Compound & Space group & Case & Functional & Remark & Residual resistivity in the dilute limit [μΩ cm per at.%] \\
\hline
intermetallic NiAl & Pm$\bar{3}$m & Rh substitutional on Ni & LAK + defect scattering theory & not checked against measurements & 2.50 \\
cobalt silicide CoSi$_{2}$ & Fm$\bar{3}$m & Ni substitutional on Si & LAK + defect scattering theory & not checked against measurements & 25.4 \\